Calculated properties

Crystal	Method	Electronic DOS in a window of about ±0.2 eV centered on the Fermi energy [states/eV per atom]	⟨vF⟩ [10⁵ m/s]
2H-Ag	MS2	0.292	12.96